Simulation summary

formula	case	method	remark	ΔG° at 25 °C [kJ/mol]
aqueous conversion of [Co(C2H7NO)2(H2O)2]³⁺ (octahedral, singlet, ligand bound by 2 alcohol OH and 2 amine N, protonated at coordinated alcohol O ×2) to [Co(C2H7NO)2(H2O)3]³⁺ (octahedral, quintet, ligand bound by 1 alcohol O, 1 alcohol OH and 1 amine N, protonated at amine N and coordinated alcohol O)	balanced by liquid water; ligand, in any protonation state: ethanolamine	r²SCAN-D4/SMD//B3LYP-D4 with no outer waters	not checked against measurements	37.7
aqueous conversion of [GeCl2(H2O)] (trigonal pyramidal, singlet) to [GeCl2(H2O)2] (seesaw, singlet)	liquid water as the balancing species	ωB97M-V/SMD//B3LYP-D4 with no outer waters	not checked against measurements	13.8
the aqueous conversion of [Ce(C4H4O6)(OH)(H2O)4]⁺ (dodecahedral, singlet, ligand bound by 1 alcohol OH and 2 carboxyl O, protonated at alcohol O and coordinated alcohol O) to [Ce(C4H4O6)(OH)(H2O)4]⁺ (pentagonal bipyramidal, singlet, ligand bound by 1 alcohol O and 1 carboxyl O, protonated at alcohol O and carboxyl O)	ligand, in any protonation state: L-tartrate	PBE0-D3(BJ)/SMD//B3LYP-D4 with no outer waters	not checked against measurements	-0.2
aqueous conversion of [WO2(C2H2O3)(OH)]⁻ (distorted square pyramidal, singlet, ligand bound by 1 alcohol O and 1 carboxyl O) to [WO(C2H2O3)(OH)3]⁻ (octahedral, singlet, ligand bound by 1 alcohol O and 1 carboxyl O)	balanced by liquid water; ligand, in any protonation state: glycolate	LC-ωPBE-D3(BJ)/SMD//B3LYP-D4 with no outer waters	not checked against measurements	22.9
aqueous conversion of [Ce(C3H6NO2)(H2O)7]²⁺ (capped square antiprismatic, doublet, ligand bound by 1 amine N and 1 carboxyl O) to [Ce(C3H6NO2)(H2O)8]²⁺ (tricapped trigonal prismatic, doublet, ligand bound by 1 carboxyl O)	balanced by liquid water; ligand, in any protonation state: L-alaninate	r²SCAN-D4/SMD//B3LYP-D4 with no outer waters	not checked against measurements; Ce's f orbital was held fixed, which can move it by several kJ/mol	11.0
aqueous conversion of [Cd(CH2N5)(OH)(H2O)4] (distorted octahedral, singlet, ligand bound by 1 ring N) to [Cd(CH2N5)(OH)(H2O)2] (tetrahedral, singlet, ligand bound by 1 ring N)	balanced by liquid water; ligand, in any protonation state: 5-aminotetrazolate	r²SCAN-D4/SMD//B3LYP-D4 with no outer waters	not checked against measurements	8.8
aqueous conversion of [Pb(C2H5O7P2)(H2O)3]⁻ (roughly square pyramidal, singlet, ligand bound by 2 phosphoryl O, protonated at alcohol O and phosphoryl O) to [Pb(C2H5O7P2)]⁻ (trigonal pyramidal, singlet, ligand bound by 3 phosphoryl O, protonated at alcohol O and phosphoryl O)	balanced by liquid water; ligand, in any protonation state: 1-hydroxyethane-1,1-diphosphonate	ωB97M-V/SMD//B3LYP-D4 with no outer waters	not checked against measurements	-25.6
aqueous conversion of [Fe(C6H5O2)(H2O)4]⁺ (octahedral, quintet, ligand bound by 1 phenolic O and 1 phenolic OH, protonated at coordinated phenolic O) to [Fe(C6H5O2)(H2O)5]⁺ (octahedral, quintet, ligand bound by 1 phenolic O, protonated at phenolic O)	balanced by liquid water; ligand, in any protonation state: catecholate	PBE0-D3(BJ)/SMD//B3LYP-D4 with no outer waters	not checked against measurements	8.1
aqueous conversion of [Zn(C2H3O2)3(H2O)3]⁻ (octahedral, singlet, ligand bound by 3 carboxyl O) to [Zn(C2H3O2)3(H2O)2]⁻ (trigonal bipyramidal, singlet, ligand bound by 3 carboxyl O)	balanced by liquid water; ligand, in any protonation state: acetate	ωB97M-V/SMD//B3LYP-D4 with no outer waters	not checked against measurements	-6.5
aqueous conversion of [La(C3H3O4)(H2O)8]²⁺ (capped square antiprismatic, singlet, ligand bound by 1 carboxyl O, protonated at carboxyl O) to [La(C3H3O4)(H2O)7]²⁺ (dodecahedral, singlet, ligand bound by 1 carboxyl O, protonated at carboxyl O)	balanced by liquid water; ligand, in any protonation state: malonate	ωB97M-V/SMD//B3LYP-D4 with 12 explicit outer waters and a learned potential's vibrations	not checked against measurements; unsure by about 10 kJ/mol	6.0
aqueous conversion of [Cd(C2HO4)(H2O)5]⁺ (octahedral, singlet, ligand bound by 1 carboxyl O, protonated at carboxyl O) to [Cd(C2HO4)(H2O)6]⁺ (pentagonal bipyramidal, singlet, ligand bound by 1 carboxyl O, protonated at carboxyl O)	balanced by liquid water; ligand, in any protonation state: oxalate	LC-ωPBE-D3(BJ)/SMD//B3LYP-D4 with no outer waters	not checked against measurements	14.8
aqueous conversion of [Ca(C5H7O2)(OH)(H2O)3] (distorted octahedral, singlet, ligand bound by 2 carbonyl O) to [Ca(C5H7O2)(OH)(H2O)2] (trigonal bipyramidal, singlet, ligand bound by 2 carbonyl O)	balanced by liquid water; ligand, in any protonation state: acetylacetonate	r²SCAN-D4/SMD//B3LYP-D4 with no outer waters	not checked against measurements	19.1